MoNi3 (Pmmn), on the lattice of NbNi3; revTPSS; calculated band gap 0.00 eV